At the PBEsol level, the (10-10) surface plane of MgCd2Se3 (P-3m1) (10.3 Å film) shows an ionization potential of 5.0 eV.
At the HSE06 level, the (10-10) surface plane of LaScNi2Sn2 (P-3m1) (3.8 Å film) shows a density of states within about 0.2 eV of the Fermi level of 1.129 states/eV per atom.
According to r2SCAN, P replacing S (PS) in K2WO3S (P-1) (1 in 4) has a substitution energy of 3.0 eV.
According to EAM (force field), the (11-20) surface plane of CoPt2Ni3 (P3m1) (7.9 Å film) has a surface energy of 2.4 J/m².
According to HSE06, the (11-20) surface plane of InGeGaTe3 (P3m1) (4.2 Å film) (remark: doubtful: this k-mesh is coarse for a metal) has an electron affinity of 4.2 eV.
According to HSE06, a neutral W-on-Ta antisite (site 1 of 2) in V2WTa2C5 (R3m) (40-atom cell, from the pure elements) (remark: doubtful: it includes the strain energy of another functional's geometry) has a formation energy of 1.7 eV.
At the TM level, a neutral Hg vacancy (site 3 of 3) in Cd2Hg5Te7 (I-4m2) (28-atom cell, from the pure elements) (remark: doubtful: it includes the strain energy of another functional's geometry) shows a formation energy of 1.6 eV.
According to HSE06, Cr substituting for Ta in L12 TaRh3 (Pm-3m) (1 in 8) has a density of states within about 0.4 eV of the Fermi level of 0.420 states/eV per atom and a spin polarisation near the Fermi level of 6.42 %.
At the PET-OMat-S (machine-learned potential) level, Nb2FeGa3 (P6_3/mmc) shows a bulk modulus of 145 GPa.
At the r2SCAN+rVV10 level, the (110) surface plane of Nb5WMn4 (P4/mmm) (6.5 Å film) shows a work function of 4.6 eV.
At the PBEsol level, Cu replacing Ni (CuNi) in Pd5Ni4 (Immm) (8.33% Cu) shows a lattice constant a of 2.675 Å, a lattice constant b of 8.007 Å, a lattice constant c of 10.84 Å, a mean distance from the doped site to its 12 nearest neighbours of 2.621 Å and a change in volume per atom of 0.276 %.
At the r2SCAN+D3(BJ)-ATM level, In replacing Cd (InCd) (site 1 of 6) in ordered CdS0.5Se0.5 (Pm) (1 in 12) (remark: doubtful: it includes the strain energy of another functional's geometry) shows a substitution energy of 0.9 eV.
At the MACE-MPA-0 (machine-learned potential) level, LaYCu4Si4 (Cmmm) shows a formation energy of -0.6 eV per atom.
At the rVV10 level, ZrPt2S6 (C2/m) (remark: without LO-TO splitting) shows a highest zone-center phonon frequency of 327 cm⁻¹.
According to r2SCAN, Ni replacing Co (NiCo) in ScCoIn5 (P4/mmm) (1 in 4) has a density of states within about 0.4 eV of the Fermi level of 0.393 states/eV per atom.
At the PET-OMat-S (machine-learned potential) level, CaLa2Zn3 (P4/mmm) shows an elastic constant C44 of 27.06 GPa, a Poisson's ratio (Hill average) of 0.266, a longitudinal speed of sound in a polycrystal of 3.551 km/s, a transverse speed of sound in a polycrystal of 2.005 km/s and an elastic Debye temperature of 223.4 K.
At the HSE06 level, the (11-20) surface of TlMnAsI6 (P312) (7.3 Å film) shows a net magnetic moment of 0.6 μB per atom.
At the HSE06 level, Se replacing Cl (SeCl) (4-fold site) in ordered Rb0.5Li0.5Cl (Cmcm) (1 in 24) shows a substitution energy of 3.0 eV.
At the HSE06 level, Zr replacing Hf (ZrHf) in Mg2HfIn (P4/mmm) (1 in 8) shows a density of states within about 0.4 eV of the Fermi level of 0.367 states/eV per atom.
According to HSE06, a neutral missing Y atom (VY) in YScB4 (P6/mmm) (24-atom cell, from the pure elements) (remark: doubtful: it includes the strain energy of another functional's geometry) has a formation energy of 4.3 eV.
According to mBEEF, V4MoSn (Amm2) has a density of states within about 0.4 eV of the Fermi level of 0.875 states/eV per atom.
At the HSE06 level, the (110) surface plane of MnNi2Zn (Fm-3m) (4.0 Å film) shows a density of states within about 0.2 eV of the Fermi level of 0.364 states/eV per atom and a largest spin moment on one atom of 4.274 μB.
According to HSE06, InAl3P3As (Pm) has a mean distance from Al to its 4 nearest neighbours of 2.406 Å.
At the r2SCAN level, the (010) surface plane of FrZnI3 (Cmc2_1) (14.7 Å film) shows a mean distance to the nearest neighbour of 2.891 Å, a distance between the film's outermost nuclei of 11.67 Å and a shortest distance between two atoms of 2.569 Å.